{"formula": "Mo–O bond cleavage in MoO2(OH)-OMoO2OH (a cluster model of MoO3) by OH⁻ in aqueous solution", "case": "3 extra explicit H2O, [etchant] = 1 M, hydrolysis pathway", "xc": "PBE0-D3(BJ)/SMD//B3LYP-D4", "remark": "this method missed its lab check; includes the metal's uptake of water; the metal may hold too few waters; forms with a further bridge, which can be much lower, were left out", "Gibbs free energy of the reactant complex relative to the separated reactants at 25 °C [kJ/mol]": -87.8}
{"formula": "reaction of Ga(CH3)(OH)2 with H2O to form Ga(OH)3 and CH4 in the gas phase", "xc": "PBE0-D3(BJ)//ωB97X-D3(BJ)", "remark": "the same calculation in ωB97M-V missed its lab check on activation energies", "activation enthalpy at 298 K relative to the separated reactants on the singlet surface [kJ/mol]": 62.1}
{"formula": "amorphous Hf2Si2O5N2", "case": "reaction Si-O + H2 → Si-H + H-O of one molecule with one Si-O bond, at one 1.63 Å bond picked for a low product, with the attacked Si bonded to 1 O and 3 N, and the leaving O to 1 Si and 2 Hf at angles of 123° and 126° to the bond", "xc": "PBE0-D3(BJ) on r²SCAN+rVV10 geometries", "remark": "a learned potential made the glass; the highest of 2 saddles; a higher saddle may lie on the way", "theoretical zone-center band gap of the transition-state supercell [eV]": 4.97}
{"formula": "O dangling bond with three Hf back bonds close to the interface of amorphous HfO2 on monolayer MoS2", "case": "1.8 Å into the amorphous HfO2 from interface 1, total charge 0, reaction: O-H → bare O + H on a nearby anion", "xc": "RPBE + transition-state theory with a kT/h prefactor", "remark": "one path at one site in one model; not checked against measurements", "log10 of the forward rate constant (s⁻¹) from the ZPE-corrected barrier at 125 °C": 4.9, "log10 of the forward rate constant (s⁻¹) from the ZPE-corrected barrier at 400 °C": 8.4, "log10(k_reverse [s⁻¹]) at 125 °C, incl. ZPE": -0.2, "log10(k_reverse [s⁻¹]) at 400 °C, incl. ZPE": 5.4}
{"formula": "surface reaction TiI4* + SiI3* → TiI3* + SiI4* on an Si-terminated (210) slab of TiSi (axes b < c < a)", "xc": "rev-vdW-DF2", "remark": "this method missed its lab check; an adsorbate has partly split; further bonds break past the saddle", "transition-state energy relative to the separately adsorbed reactants [eV]": 0.43}
{"formula": "the reaction Co(Me-amd)2(g) + 21/10 (CH3)3CNH2(g) → Co(s) + 21/10 CH3C(CH2)NH2(g) + 14/5 CHCNH2(g) + 3/5 N2(g) + 9/2 CH4(g)", "case": "Me-amd: N,N'-dimethylacetamidinate", "xc": "optB88-vdW//rev-vdW-DF2", "remark": "this method missed its lab check, putting depositions too far uphill", "ΔE_el for the reaction [eV]": 5.95, "free energy of reaction, ΔG_r, at 200 °C and a partial pressure of 1 bar for each gas [eV]": 0.23, "free energy of reaction, ΔG_r, at 300 °C and a partial pressure of 1 bar for each gas [eV]": -0.83, "free energy of reaction, ΔG_r, at 400 °C and a partial pressure of 1 bar for each gas [eV]": -1.88}
{"formula": "Si(110), with one F on each top Si atom", "case": "etch step F2(g) → F (on the site's neighbour Si) + F (on the site's own Si), with the surface's Si-Si parted (the first reaction of F2 near the Si-Si back bond of (*Si)(*SiF)2SiF), 1.25 nm² cell", "xc": "r²SCAN+rVV10", "zero-point energy correction to the barrier relative to the adsorbed reactant [eV]": -0.03, "ZPE correction to E_TS (referenced to the separated reactants) [eV]": -0.01, "zero-point energy term in the adsorption energy of the pre-reaction complex [eV]": 0.02, "ZPE correction to ΔE_rxn (product relative to separated reactants) [eV]": 0.09}
{"formula": "reaction Ru(EtCp)2* + H* → Ru(EtCp)* + EtCpH* on Al-terminated RuAl(100) precovered with 13.6 H per nm²", "case": "1.61 nm² cell, EtCpH: 1-ethylcyclopentadiene", "xc": "optB88-vdW//rev-vdW-DF2", "remark": "the same calculation in rev-vdW-DF2 missed its lab check on clean surfaces' barriers; only an estimate, as no saddle converged", "transition-state energy relative to the separately adsorbed reactants [eV]": 1.70}
{"formula": "the reaction Rh(EtCp)(cod)* + O* → Rh(cod)* + cyclo[C(CH2CH3)CH(O)CHCHCH]* on Rh(100)", "case": "cod: 1,5-cyclooctadiene", "xc": "harmonic transition-state theory on RPBE//rev-vdW-DF2", "remark": "only an estimate, as no saddle converged", "lg(k_rev/s⁻¹) at 300 °C, site-normalised, unit coverages": -1.6}
{"formula": "amorphous In-Ga-Zn oxide (In:Ga:Zn = 1:3:2)", "case": "Zn atom (bonded to 4 O; 3.68 Å from the defect) at interstitial H (charge -1; as H on metal; nearest metals Ga at 1.6 Å, Zn at 2.3 Å, Zn at 2.4 Å, Ga at 2.7 Å and Zn at 3.1 Å)", "xc": "LAK on r²SCAN geometries", "remark": "such values missed their lab check; a learned potential made the glass; usually not the lowest form at this charge", "C_Q(⁶⁷Zn) [MHz]": 27.7}
{"formula": "a-SiO2 at a surface coverage of 4.1 OH/nm²", "case": "reaction O-H* + O-Ga(OH)2* → (O)2Ga(OH)* + H2O (condensation; following O-H* + GaMe3 → O-GaMe2* + CH4 and then O-GaMe2* + H2O → O-GaMe(OH)* + CH4 and then O-GaMe(OH)* + H2O → O-Ga(OH)2* + CH4; the grafted Ga is bonded to one O and one OH of the surface), simulation cell of area 1.45 nm²", "xc": "HSE06-D3(BJ)//r²SCAN+rVV10", "remark": "one patch of a glass that a learned potential made", "lowest unoccupied energy level of the product slab with respect to vacuum, without any gaseous by-product [eV]": -1.93}
{"formula": "gas-phase oxidative addition Rh[MeNC(Me)NMe](CO)2 + N2H4 → Rh[MeNC(Me)NMe](NH2)2(CO)2", "case": "Me-amd: N,N'-dimethylacetamidinate", "xc": "ωB97M-V//ωB97X-D3(BJ)", "remark": "this method missed its lab check on transition metals' reaction enthalpies", "enthalpy of reaction at 298 K [kJ/mol]": 14.2, "Δ_rG(100 °C, 1 bar) [kJ/mol]": 75.6, "Δ_rG(200 °C, 1 bar) [kJ/mol]": 91.6, "Δ_rG(300 °C, 1 bar) [kJ/mol]": 107.1, "Δ_rG(400 °C, 1 bar) [kJ/mol]": 122.3}
{"formula": "amorphous oxide of Ga and Zn in the atomic ratio 1:1", "case": "O atom (bonded to 1 Ga and 2 Zn; 3.78 Å from the defect) at an O vacancy (charge +2; the missing O was bonded to 3 Ga; nearest metals Ga at 1.8 Å, Ga at 2.2 Å, Ga at 2.5 Å, Zn at 2.9 Å and Zn at 3.8 Å)", "xc": "r²SCAN", "remark": "such values missed their lab check; a learned potential made the glass; includes a lasting rearrangement of the glass", "C_Q(¹⁷O) [MHz]": 5.88, "EFG tensor asymmetry": 0.54}
{"formula": "amorphous In-Ga oxide (In:Ga = 1:2)", "case": "O atom (neighbours Ga at 1.85 Å (which has 4 O), Ga at 1.87 Å (4 O), Ga at 1.91 Å (4 O); 2.35 Å from the defect) at an O vacancy (charge +2; the missing O was bonded to 4 Ga; nearest metals Ga at 2.1 Å, Ga at 2.1 Å, Ga at 2.1 Å, Ga at 2.2 Å and Ga at 3.3 Å)", "xc": "r²SCAN with a full core hole", "remark": "such values missed their lab check; a learned potential made the glass", "ΔE_onset (O K-edge XAS, relative to the same atom without the defect) [eV]": 0.00, "shift of the intensity-weighted mean energy of the O K-edge absorption vs. the same atom with the defect absent [eV]": 0.11}
{"formula": "the aqueous cleavage of the B-O bond of [BF3-OSiH3]⁻ (a cluster model of borosilicate glass) by water", "case": "3 further explicit waters, in pure water, direct path with no adduct", "xc": "DLPNO-CCSD(T)/CBS//B3LYP-D4 plus ωB97M-V/SMD solvation", "remark": "this method missed its lab check; the change with temperature is unreliable", "log10 of the pseudo-first-order Eyring rate constant per bond in s⁻¹ at 80 °C in pure water": -11.7, "log10 of the pseudo-first-order Eyring rate constant per bond in s⁻¹ at 160 °C in pure water": -8.3}
{"formula": "aqueous oxidation of the SiF2-Si back bond at an edge site of an H-capped Si10 cluster modelling silicon (100), by H2O2 with F⁻", "case": "stepwise oxidation, alternative to the lowest path found, 3 added explicit waters, 1 M preassembled etchant", "xc": "ωB97M-V/SMD//B3LYP-D4", "remark": "this method missed its lab check; the vibrations don't confirm a saddle", "effective activation Gibbs energy at 25 °C (maximum rise above the lowest preceding minimum, reactants included) [kJ/mol]": 71.4}